1. cubic NiSi2 (nickel disilicide) [Fm-3m], randomly distributed substitutional Pt on Ni sites, c = 2.9/100 per lattice site, or 9% relative to Ni sites only: r²SCAN on PBEsol geometries electronic density of states at the Fermi energy, N(E_F) 0.25 states/(eV atom)
2. cubic HfN (hafnium nitride) [Fm-3m], self-supporting film (orientation (100), thickness 0.9 nm), 4-atomic-layer-thick film: PBEsol on rescaled r²SCAN geometries electronic density of states at the Fermi energy, N(E_F) 0.438 states/(eV atom)
3. tetragonal Al3Os2 [I4/mmm], self-supporting film (orientation (101), thickness 0.67 nm), 11-layer slab, Al-terminated on both sides, outermost Al–Al interlayer spacing 0.59 Å before relaxation: RPBE on rescaled r²SCAN geometries electronic density of states at the Fermi energy, N(E_F) 0.561 states/(eV atom)
4. tetragonal NbP (niobium phosphide) [I4_1md], self-supporting film (orientation (100), thickness 0.67 nm), 4-atomic-layer slab, ordered F adsorption on the top side at a coverage of 2.6 × 10¹⁴ atoms/cm²: PBEsol + non-self-consistent spin-orbit coupling on rescaled r²SCAN geometries N(E_F) per atom of the conductor 0.548 states/(eV atom)